Calculated properties

gaseous TiOBr, name: bromooxotitanium / ωB97X-D3(BJ) / charge on the Ti atom from Hirshfeld population analysis (HPA): 0.73 e / charge on the O atom from Hirshfeld population analysis (HPA): -0.44 e / charge on the Br atom from Hirshfeld population analysis (HPA): -0.28 e / Hirshfeld spin population on the Ti atom: 1.04 / Hirshfeld spin population on the O atom: -0.05 / Hirshfeld spin population on the Br atom: 0.01
gaseous Ti(CF3)Cl3⁻, doublet, anion of: trichloro(trifluoromethyl)titanium / ωB97X-D3(BJ) / charge on the Ti atom from Hirshfeld population analysis (HPA): 0.28 e / Hirshfeld (stockholder) charge of the trifluoromethyl moiety: -0.39 e / Hirshfeld q_min(Cl): -0.31 e / most positive Cl net atomic charge by Hirshfeld partitioning: -0.28 e / Hirshfeld spin population on the Ti atom: 0.90 / sum of Hirshfeld atomic spin populations over the trifluoromethyl ligand: 0.02
gaseous TiF2(NH2), name: amidodifluorotitanium / ωB97X-D3(BJ) / charge on the Ti atom from Hirshfeld population analysis (HPA): 0.67 e / Hirshfeld partial charge on each fluorine atom: -0.28 e / Hirshfeld group charge q(NH2) of the amido ligand: -0.12 e / Hirshfeld spin population on the Ti atom: 0.99 / Hirshfeld spin on each F: 0.00 / Hirshfeld spin on NH2: 0.00
gaseous TiMe2, name: dimethyltitanium / ωB97X-D3(BJ) / charge on the Ti atom from Hirshfeld population analysis (HPA): 0.48 e / Hirshfeld group charge of each methyl ligand: -0.24 e / Hirshfeld spin population on the Ti atom: 1.97 / Hirshfeld spin density on each methyl ligand: 0.02